Calculated properties

PET-OMat-S (machine-learned potential) run on ScInGa2B4N8 (C2, no. 5) finished: Voigt–Reuss–Hill shear modulus = 117.8 GPa, Hill-averaged Young's modulus = 300.9 GPa, highest zone-center phonon frequency of the computed cell = 908.4 cm⁻¹, mixing enthalpy with respect to I-4 InGaB2N4 and I-4 ScGaB2N4 = 4.074 meV/atom, Poisson's ratio (Voigt–Reuss–Hill average) = 0.277, longitudinal acoustic velocity (polycrystalline average) = 8.534 km/s
WC run on NiTeSe (P3m1, no. 156) finished: computed electronic band gap = 0.00 eV
PBE+D3(BJ) run on In2Ga2SSe3 (P3m1, no. 156), Hg_Ga center (next to 1 Ga and 3 Se), 1 in 8 finished: cell parameter a = 3.884 angstrom, c = 16.13 angstrom, mean distance between the dopant and its 4 nearest neighbours = 2.635 angstrom, ΔV_atom/V_atom = 0.214 %
HSEsol run on InGaAl4P6 (C222), neutral P vacancy (next to 4 Al), 24-atom cell finished: computed width of the largest electronic gap close to E_F = 1.177 eV, computed energy gap between occupied and unoccupied states = 0.000 eV